Simulation summary

Calculations on As_Sn in La-Al-Sn compound La9AlSn2 in P4/mmm, No. 123 (1 in 4) with MACE-MPA-0 (machine-learned potential) yield an energy of substitution of -0.31 eV.
With r²SCAN, we obtain for the (1 0 0) face of MoCoNi2Si5 (molybdenum cobalt nickel silicide) in I-4m2, No. 119 (7.5 Å film) a work function of 4.55 eV.
Calculations on the (1 0 0) face of Sr-Mg-Ga compound SrMg4Ga2 in Cmmm, No. 65 (9.0 Å film) with HISS (remark: doubtful: it includes the strain energy of another functional's geometry) yield a surface energy σ of 0.87 J/m².
Calculations on InGaSe3 (indium gallium selenide) in C2/m, No. 12 with RS-DDH yield a theoretical largest energy gap near the Fermi level of 1.489 eV and a theoretical highest occupied to lowest unoccupied eigenvalue gap of 1.489 eV.
Calculations on Al_Mg[0] (14-fold site) in Ca-Mg-Al compound CaMg8Al4 in C2/m, No. 12 (26-atom cell) with r²SCAN yield an average outward movement of the atoms coordinating the defect site of -0.025 angstrom and a greatest distance moved by any host atom of 0.092 angstrom.
With GGA-PBEsol, we obtain for MgAgLa4HgSn in Pmmm, No. 47 an atomic volume of 28.4 Å3/atom.
With GGA-PBEsol, we obtain for a (110)-oriented film of La-Au-Cu compound La2AuCu (about 8 Å thick (on the ordered crystal's own axes)) a lattice parameter a of 5.789 angstrom, a b lattice parameter of 8.809 angstrom, a mean NN distance of 2.858 angstrom and a vertical distance between the top and bottom atoms of 6.888 angstrom.
Calculations on the Sr-Ca compound Sr3Ca4 in I4/mmm, No. 139 with PET-MAD-S 1.6 (machine-learned potential) (remark: doubtful: it relaxed to a cell whose proportions differ from the given one's by over 8%) yield a G_Hill of 7.16 GPa, a Young's modulus (Voigt–Reuss–Hill average) of 18.52 GPa, an elastic stiffness coefficient c11 of 17.96 GPa, an elastic stiffness coefficient c12 of 12.23 GPa, an elastic stiffness coefficient c13 of 14.09 GPa and an elastic stiffness coefficient c33 of 17.33 GPa.
Calculations on the (0 0 1) face of AgS2 (silver sulfide) in Pa-3, No. 205 (12.2 Å film) with HSE yield a DOS near EF (about ±0.2 eV) of 0.408 states/eV per atom.
Calculations on ordered Ta0.5Nb1.5Ga in Amm2, No. 38 with r²SCAN yield a DOS near EF (about ±0.4 eV) of 0.815 states/eV per atom and a ΔH_mix relative to Nb2Ga (I4/mmm) and Ta2Ga (I4/mmm) of -0.100 meV per atom.
With GGA-PBEsol, we obtain for Sb substituting for S (site 1 of 4) in Mg2Pb5S7 in C2/m (1 in 21) (remark: doubtful: the moment doesn't fit the electron count, so bands are partly filled on this k-mesh) a theoretical highest occupied to lowest unoccupied eigenvalue gap of 0.000 eV.
With SCAN0, we obtain for V_Ti[0] (site 1 of 3) in Ti3SiO8 in Pm, No. 6 (24-atom cell) (remark: doubtful) a theoretical largest energy gap near the Fermi level of 2.479 eV and a theoretical highest occupied to lowest unoccupied eigenvalue gap of 2.479 eV.
Calculations on the (001) surface of PtPd2Cu in Cmcm (7.6 Å film) with r²SCAN yield a work function of 5.25 eV.
With GGA-PBEsol, we obtain for V_Au[0] in La2AuAl6Ge4 (lanthanum gold aluminum germanide) in R-3m, No. 166 (52-atom cell) a DOS near EF (about ±0.4 eV) of 0.313 states/eV per atom.
With GGA-PBEsol, we obtain for a (100) film of HfVGa (about 9 Å thick (on the ordered crystal's own axes), with Al for the outermost Ga) a DOS near EF (about ±0.2 eV) of 1.063 states/eV per atom.
With r²SCAN, we obtain for SrCaZnAs2 (strontium calcium zinc arsenide) in Cmc2_1, No. 36 a theoretical min. direct gap of 1.161 eV.
Calculations on the (11-20) face of LiBa2CuP2 (lithium barium copper phosphide) in P-6m2, No. 187 (6.4 Å film) with LDA (remark: doubtful: it includes the strain energy of another functional's geometry) yield a surface energy σ of 0.85 J/m².
With GGA-PBEsol, we obtain for AcZn2VN4 (actinium zinc vanadium nitride) in I-42m, No. 121 a theoretical min. direct gap of 1.448 eV.
With r²SCAN+SOC, we obtain for Ge_Pd[0] (site 1 of 3) in Ca2ScPd4Ge3 (calcium scandium palladium germanide) in P-4m2, No. 115 (30-atom cell) a DOS near EF (about ±0.4 eV) of 0.508 states/eV per atom.
Calculations on Ti_Sn[0] (site 2 of 3) in TiSn3S2Se6 in P3m1, No. 156 (36-atom cell, from the pure elements) with LDA (remark: doubtful: it includes the strain energy of another functional's geometry) yield an E_f of -1.88 eV.
With HSE, we obtain for V_Mg[0] in RbMgH2F in P4/mmm, No. 123 (40-atom cell) a theoretical largest energy gap near the Fermi level of 3.663 eV, a theoretical highest occupied to lowest unoccupied eigenvalue gap of 0.000 eV, a M_tot per cell of 2 μB and a maximum local spin moment of 0.131 μB.
Calculations on the (101) surface of Mg5Cu4Zn in P4/mmm (9.2 Å film) with r²SCAN yield a DOS near EF (about ±0.2 eV) of 0.342 states/eV per atom.
With HSE12s, we obtain for HfNb2MoC4 (hafnium niobium molybdenum carbide) in C2/m, No. 12 a theoretical bandgap energy of 0.00 eV.
With mBEEF, we obtain for V_O[0] (site 3 of 12) in MoO3 (molybdenum oxide) in P1, No. 1 (32-atom cell, Mo-rich) (remark: doubtful: it includes the strain energy of another functional's geometry) an E_f of 0.85 eV.